DFT (PBEsol) run on tetragonal Hf2Ge (I4/mcm), (001)-plane biaxial strain: -3% (remark: without LO-TO splitting) finished: highest Γ-point phonon frequency = 264 cm⁻¹